SrPbF6 in R-3, +6.75% shear strain between [1-100] and [11-20]; r2SCAN (remark: without LO-TO splitting); highest-frequency Γ mode without LO–TO splitting: 552 1/cm